Li₄H₃ZnN₃ (Imm2)
functional: DFT-PBE
E_f: -0.45 eV/atom

TiPdSi₂ (titanium palladium silicide) (Pmn2₁), (100) face, 7.8-Å-thick slab
functional: DFT-PBE
specific surface energy: 1.13 J/m^2

In3Se2S (Cm)
functional: HSE06@PBE
calculated min. direct gap: 0.986 eV

NbWSe₄ (niobium tungsten selenide) (P6̄m2)
functional: optB88-vdW
average DOS within approximately ±0.4 eV of the Fermi level: 0.416 states/eV per atom

ordered MoS₁.₅Se₀.₅ (P2₁/m), 2D form, 1L
functional: PET-MAD-S 1.6+D3(BJ) (machine-learned potential)
energy of cleavage: 0.44 J/m^2

ordered AlP₀.₂₅As₀.₂₅Sb₀.₅ (Pm)
functional: PET-OMat-S+D3(BJ) (machine-learned potential)
average volume per atom: 25.0 Å³/atom

Nb₃TiO₈ (niobium titanium oxide) (Cmmm), (010) face, 3.5-Å-thick slab
functional: DFT-PBE
WF: 5.24 eV

rutile SnO₂ (100), 9.5-Å-thick slab
functional: DFT-PBEsol
⟨dNN⟩: 2.037 Å
slab thickness between the outermost nuclei: 9.297 Å
minimum distance between any two atoms: 2.010 Å

ordered Mg₀.₅Hg₀.₅Se (R3m), P_Se (next to 1 Hg and 3 Mg), 1 of 14 replaced
functional: SCAN
remark: doubtful: it includes the strain energy of another functional's geometry
substitution energy E_sub: 2.41 eV

AgP₂SbSe₆ (C2), 2D form, 2 monolayers
functional: r2SCAN+D3(BJ)
direction-averaged hole mass mh (harmonic mean): 1.024 m0

WMo (Cmmm)
functional: PET-MAD-S 1.6 (machine-learned potential)
E_f: -0.01 eV/atom

InOCl (Pmmn)
functional: PBE+D3(BJ)
unit cell dimension a: 3.557 Å
b-axis lattice constant: 4.105 Å
c lattice constant: 8.087 Å
crystal density: 4.676 g/cm³
⟨dNN⟩: 2.278 Å
mean spacing of neighbouring layers: 8.087 Å
observed: density 4.64 g/cm³

NaMnO₂ (sodium manganese oxide) (P1̄), V_Na (q = 0), 32 atoms per supercell, pure elements as reference
functional: DFT-PBEsol
formation enthalpy: 2.02 eV

intermetallic TiMo (010) (Cmmm), 9.3-Å-thick slab
functional: DFT (LDA)
average DOS within approximately ±0.2 eV of the Fermi level: 1.058 states/eV per atom

NaLaO₂ (sodium lanthanum oxide) (I4₁/amd), (110) face, 8.5-Å-thick slab
functional: PBE+rVV10L
remark: doubtful: it includes the strain energy of another functional's geometry
specific surface energy: 1.30 J/m^2

InAlGaN₃ (indium aluminum gallium nitride) (Cm)
functional: PBEsol+D3(BJ)
remark: doubtful
direction-averaged hole mass mh (harmonic mean): 0.470 m0